Calculated properties

Ca2Ge3O8 (C2/m) | r²SCANh (remark: without LO-TO splitting) | highest zone-center phonon 727 cm⁻¹
LaO3 (Cmcm) | r2SCAN (remark: without LO-TO splitting) | highest zone-center phonon 1229 cm⁻¹